{"formula": "alpha-cristobalite SiO₂ (101) surface carrying 4.9 × 10¹⁴ single silanols/cm²", "case": "band of the antisymmetric Ru-C stretch of CH bonded to two C and Ru (mixed with the skeletal bend at CH bonded to two C and Ru; one mode per cell) at the reacting site after the step O-H* + Ru(EtCp)(dmpd) → O-Ru(EtCp)* + Hdmpd (dmpd = 2,4-dimethylpentadienyl), 1.6 nm² cell", "xc": "DFT-PBEsol", "remark": "not checked against measurements; the product may have lower forms", "integrated IR absorption intensity per cell, polarised along the surface normal [km/mol]": 1.4}
{"formula": "Si(100)-(2×1), with one NH2 and one H on each dimer, and every NH2 on the same side of the row", "case": "band of the rock of NH2 bonded to Si (mixed with the Si-N stretch of NH2 bonded to Si; the lower in wavenumber of 2 such; 3 modes per cell) at the reacting site after the step N-H* + MoO2Cl2 → N-MoO2Cl* + HCl, 1.2 nm² cell", "xc": "DFT-PBEsol", "remark": "not checked against measurements; the product may have lower forms", "integrated IR absorption intensity per cell, polarised along the surface normal [km/mol]": 1.4}